{"compound": "product complex for the gas-phase ligand-exchange reaction SnHCl3 + AlH3 → SnH2Cl2 + AlH2Cl", "system": "spin multiplicity 1", "method": "ωB97X-D3(BJ)", "aluminum–chlorine distance for the bond that the reaction forms [Å]": 2.18, "Al-Cl Mayer bond order (bond formed by the reaction)": 0.87}